First-principles data

Task: estimate the DFT-r2SCAN result for a neutral S monovacancy (4-fold site) in Co<sub>6</sub>SrS<sub>8</sub> (R-3) (relative to the pure elements, supercell of 30 atoms).
Answer: defect formation energy 2.52 eV